Computed values

Calculations on a C atom (in C3H7O; bonded to 3 H and C; one of 2 alike) of reacted Ti(OiPr)4 (split into C9H21O3Ti (on Mo and O) and C3H7O (on Mo)) on Mo(110), with half a layer of O in threefold hollows (2×1) (coverage 0.55 per nm²) with PBEsol ΔSCF on r²SCAN+rVV10 geometries (remark: its lab check passed, but had no case like this; other products may be lower) yield a BE(C 1s) relative to the Fermi edge with single-line experimental calibration of 284.73 eV.

With r²SCAN ΔSCF on r²SCAN+rVV10 geometries, we obtain for a C atom (in C4O4W; bonded to O and W; one of 4 alike) of the adsorbed product of the step W(CO)5* → W(CO)4* + CO* (earlier: W(CO)6 dissociates at its bond to CO) on bare Al(111) (coverage 0.91 per nm²) (remark: its lab check passed, but had no case like this; the product may have lower forms) a BE(C 1s) relative to the Fermi edge with single-line experimental calibration of 285.92 eV.

With r²SCAN ΔSCF on r²SCAN+rVV10 geometries, we obtain for a C atom (in C6H14N; bonded to H, N and 2 C; C-N 1.47 Å, C-C 1.53 to 1.54 Å) of the adsorbed product of the step SiH3* → SiH2* + H* (earlier: SiH3(NiPr2) dissociates at its bond to NiPr2) on bare TiO₂ anatase (101) surface (surface coverage 0.86 nm⁻²) (remark: its lab check passed, but had no case like this; the product may have lower forms) a C 1s binding energy (referenced to the vacuum level of the adsorbate-free surface, calibrated to one measured line) of 290.77 eV.

Calculations on a C atom (in a molecule with no bond to the surface; bonded to H, 2 C and Mo; one of 12 alike) of intact adsorbed Mo(C6H6)2 on α-cristobalite SiO₂(101) surface with 4.9 single silanol groups per nm² (surface coverage 0.61 nm⁻²) with PBEsol ΔSCF on r²SCAN+rVV10 geometries (remark: its lab check passed, but had no case like this) yield a C 1s binding energy (referenced to the vacuum level of the adsorbate-free surface, calibrated to one measured line) of 290.14 eV.

With HSE06 ΔSCF on r²SCAN+rVV10 geometries, we obtain for a C atom (bonded to H and 2 C) of intact adsorbed hexafluoroacetylacetone (enol) on clean β-Ga₂O₃(010) surface (surface coverage 0.73 nm⁻²) (remark: its lab check passed, but had no case like this; the surface is metastable, as it has a lower form; at best metastable, as a reacted form is lower; a bond of the surface opens) a C 1s binding energy (referenced to the vacuum level of the adsorbate-free surface, calibrated to one measured line) of 290.93 eV.

With r²SCAN ΔSCF on r²SCAN+rVV10 geometries, we obtain for a C atom (in C4F5; bonded to 2 C and F) of reacted hexafluorobutadiene (split into C4F5 (on O) and F (on Hf)) on aminated monoclinic HfO₂(001) with 3.8 × 10¹⁴ cm⁻² bridging NH₂ and 3.8 × 10¹⁴ cm⁻² bridging OH (surface coverage 0.95 nm⁻²) (remark: its lab check passed, but had no case like this; the surface is metastable, as it has a lower form; other products may be lower) a C 1s binding energy (referenced to the vacuum level of the adsorbate-free surface, calibrated to one measured line) of 291.83 eV.

Calculations on a C atom (in C4H10AlO; bonded to H, O and 2 C) of the adsorbed product of the step O-H* + AlMe2(OiPr) → O-AlMe(OiPr)* + CH4 on (OH + H)/Ge(100)-(2×1) (one pair per dimer, all OH on one side of the row) (surface coverage 0.78 nm⁻²) with PBEsol ΔSCF on r²SCAN+rVV10 geometries (remark: its lab check passed, but had no case like this; the product may have lower forms) yield a C 1s binding energy (referenced to the vacuum level of the adsorbate-free surface, calibrated to one measured line) of 290.63 eV.

With PBEsol ΔSCF on r²SCAN+rVV10 geometries, we obtain for a C atom (in C3H9Si; bonded to 3 H and Si; one of 3 alike) of the adsorbed product of the step SiMe3(NMe2) → SiMe3* + NMe2* on adsorbate-free Cu(110) (surface coverage 0.93 nm⁻²) (remark: its lab check passed, but had no case like this; the product may have lower forms) a BE(C 1s) relative to the Fermi edge with single-line experimental calibration of 283.75 eV.

With HSE06 ΔSCF on r²SCAN+rVV10 geometries, we obtain for a C atom (bonded to 3 H and C; one of 6 alike) of intact adsorbed SiH2(NHtBu)2 on clean (100) surface of MgO (surface coverage 0.71 nm⁻²) (remark: its lab check passed, but had no case like this) a C 1s binding energy (referenced to the vacuum level of the adsorbate-free surface, calibrated to one measured line) of 289.32 eV.

With r²SCAN ΔSCF on r²SCAN+rVV10 geometries, we obtain for a C atom (bonded to 3 H and Ga; one of 3 alike) of intact adsorbed GaMe3 on a-Si₃N₄ terminated by F (4.3 nm⁻²) and NH (4.3 nm⁻²) (surface coverage 0.86 nm⁻²) (remark: its lab check passed, but had no case like this; one small patch, and a learned potential made the glass; the surface is metastable, as it has a lower form) a C 1s binding energy (referenced to the vacuum level of the adsorbate-free surface, calibrated to one measured line) of 287.92 eV.

Calculations on a C atom (bonded to 3 C and Ru; C-C 1.43 to 1.52 Å, C-Ru 2.23 Å) of intact adsorbed (2,4-dimethylpentadienyl)(ethylcyclopentadienyl)ruthenium on bare RuAl(110) (coverage 1.00 per nm²) with PBEsol ΔSCF on r²SCAN+rVV10 geometries (remark: its lab check passed, but had no case like this; partly dissociated, with a bond stretched by over 18%) yield a BE(C 1s) relative to the Fermi edge with single-line experimental calibration of 284.46 eV.

With r²SCAN ΔSCF on r²SCAN+rVV10 geometries, we obtain for a C atom (in C6H5CoO; bonded to H, 2 C and Co; one of 5 alike) of the adsorbed product of the step CoCp(CO)2 → Co(C5H5)(CO)* + CO* on adsorbate-free Ni(111) (surface coverage 1.20 nm⁻²) (remark: its lab check passed, but had no case like this; the product may have lower forms) a BE(C 1s) relative to the Fermi edge with single-line experimental calibration of 284.01 eV.

With r²SCAN ΔSCF on r²SCAN+rVV10 geometries, we obtain for a C atom (in C5O5W; bonded to O and W, and to 3 Ru of the surface) of the adsorbed product of the step W(CO)6 → W(CO)5* + CO* on adsorbate-free Ru(0001) (surface coverage 0.99 nm⁻²) (remark: its lab check passed, but had no case like this; the product may have lower forms) a BE(C 1s) relative to the Fermi edge with single-line experimental calibration of 285.33 eV.

With r²SCAN ΔSCF on r²SCAN+rVV10 geometries, we obtain for a C atom (in C2H5; bonded to 3 H and C) of reacted GaEt3 (split into C4H10ClGa (with Cl from the slab, on Cl) and C2H5 (on Ge)) on dimerized (100) surface of Si₀.₅Ge₀.₅ with (2×1) periodicity and one chlorine atom adsorbed on each dimer atom (surface coverage 0.82 nm⁻²) (remark: its lab check passed, but had no case like this; one random arrangement of the alloy; other products may be lower) a C 1s binding energy (referenced to the vacuum level of the adsorbate-free surface, calibrated to one measured line) of 289.77 eV.

With PBEsol ΔSCF on r²SCAN+rVV10 geometries, we obtain for a C atom (bonded to 3 H and N; one of 2 alike) of intact adsorbed SiMe3(NMe2) on bare zinc-blende ZnS(110) (surface coverage 0.82 nm⁻²) (remark: its lab check passed, but had no case like this) a C 1s binding energy (referenced to the vacuum level of the adsorbate-free surface, calibrated to one measured line) of 290.86 eV.

Calculations on a C atom (in C4H10Ga; bonded to 2 H, C and Ga; one of 2 alike) of the adsorbed product of the step O-H* + GaEt3 → O-GaEt2* + C2H6 on hydroxylated SnO₂(110) surface of rutile carrying 4.7 terminal plus 4.7 bridging OH per nm² (surface coverage 0.78 nm⁻²) with r²SCAN ΔSCF on r²SCAN+rVV10 geometries (remark: its lab check passed, but had no case like this; the product may have lower forms) yield a C 1s binding energy (referenced to the vacuum level of the adsorbate-free surface, calibrated to one measured line) of 288.65 eV.

With HSE06 ΔSCF on r²SCAN+rVV10 geometries, we obtain for a C atom (bonded to H, O and 2 C) of intact adsorbed AlMe2(OiPr) on clean monoclinic ZrO₂(1̄11) slab (surface coverage 0.75 nm⁻²) (remark: its lab check passed, but had no case like this) a C 1s binding energy (referenced to the vacuum level of the adsorbate-free surface, calibrated to one measured line) of 291.64 eV.

With HSE06 ΔSCF on r²SCAN+rVV10 geometries, we obtain for a C atom (in CH3; bonded to 3 H, and to Zn of the surface) of reacted GaMe3 (split into C2H6Ga (on F and O) and CH3 (on Zn)) on fluorinated hexagonal (wurtzite) ZnO(101̄0) with a surface F density of 11.9 nm⁻² (surface coverage 0.75 nm⁻²) (remark: its lab check passed, but had no case like this; the surface is metastable, as it has a lower form; other products may be lower) a C 1s binding energy (referenced to the vacuum level of the adsorbate-free surface, calibrated to one measured line) of 289.94 eV.

With PBEsol ΔSCF on r²SCAN+rVV10 geometries, we obtain for a surface C atom (bonded to 3 C, and to C of the adsorbate; 0.2 Å above the adsorbate-free surface's top heavy atom) beside reacted SiMe3(NMe2) (split into C4H12NSi (on C) and CH3 (on C)) on clean diamond(100) in the symmetric-dimer (2×1) structure (surface coverage 0.99 nm⁻²) (remark: its lab check passed, but had no case like this; other products may be lower) a C 1s binding energy (referenced to the vacuum level of the adsorbate-free surface, calibrated to one measured line) of 290.82 eV and a ΔBE(C 1s) vs. the substrate peak of -0.25 eV.

With HSE06 ΔSCF on r²SCAN+rVV10 geometries, we obtain for a C atom (bonded to 3 C; 3.8 Å above the adsorbate-free surface's top heavy atom) of intact adsorbed Mg(EtCp)2 on (0001)-oriented α-Al₂O₃ with its surface hydroxylated to 15.3 bridging OH per nm² (surface coverage 0.73 nm⁻²) (remark: its lab check passed, but had no case like this; partly dissociated, with a bond stretched by over 18%) a C 1s binding energy (referenced to the vacuum level of the adsorbate-free surface, calibrated to one measured line) of 286.72 eV.

Calculations on a C atom (in C3H8N; bonded to 2 H, N and C) of the adsorbed product of the step Zr(NEtMe)4 → Zr(NEtMe)3* + NEtMe* on clean (100) surface of TiN (surface coverage 0.86 nm⁻²) with r²SCAN ΔSCF on r²SCAN+rVV10 geometries (remark: its lab check passed, but had no case like this; the product may have lower forms; the hole is probably overscreened in this small cell) yield a BE(C 1s) relative to the Fermi edge with single-line experimental calibration of 286.42 eV.

With r²SCAN ΔSCF on r²SCAN+rVV10 geometries, we obtain for a C atom (in C4H10Al; bonded to 2 H, C and Al; one of 2 alike) of the adsorbed product of the step O-H* + AlEt3 → O-AlEt2* + C2H6 on hydroxylated hexagonal La₂O₃(0001) (10.0 OH/nm²) (surface coverage 0.83 nm⁻²) (remark: its lab check passed, but had no case like this; one of several forms of this termination; the surface is metastable, as it has a lower form; the product may have lower forms; a little less sure, as it converged slowly) a C 1s binding energy (referenced to the vacuum level of the adsorbate-free surface, calibrated to one measured line) of 287.40 eV.

Calculations on a C atom (bonded to 3 H and N; one of 6 alike) of intact adsorbed ZrCp(NMe2)3 on pristine C54 TiSi₂(001) (surface coverage 0.64 nm⁻²) with PBEsol ΔSCF on r²SCAN+rVV10 geometries (remark: its lab check passed, but had no case like this; the thin slab distorts; the surface is metastable, as it has a lower form; at best metastable, as a reacted form is lower) yield a BE(C 1s) relative to the Fermi edge with single-line experimental calibration of 285.81 eV.

Calculations on a C atom (bonded to 3 H and C) of intact adsorbed acetic acid on AlN(0001), with three F for every four top Al atoms (coverage 1.00 per nm²) with PBEsol ΔSCF on r²SCAN+rVV10 geometries (remark: its lab check passed, but had no case like this; the slab has an unscreened polarization field; the slab's own field lowers the top's lines by roughly 0.55 eV against the substrate's; a bond of the surface opens) yield a C 1s binding energy (referenced to the vacuum level of the adsorbate-free surface, calibrated to one measured line) of 292.05 eV.